Calculated properties

Calculations on the (001) surface plane of Ge$_7$Si (C2/m) (H-terminated 8.0 Å slab) with PBEsol yield a calculated band gap of 1.05 eV.

Calculations on the (100) surface plane of stishovite (O$_2$Si) (16.9 Å thick film) with SCAN (remark: doubtful: it includes the strain energy of another functional's geometry) yield a surface energy of 1.44 J/m2. In the lab, O2Si (amorphous) shows a mean surface energy of 0.26 J/m² (siloxane (Si-O-Si) surface).